1. BaCuF4 (P4/mbm): DFT-PBEsol electron effective mass m* 2.43 m0
2. B3InN4 (P-43m): SCAN electron effective mass m* 0.83 m0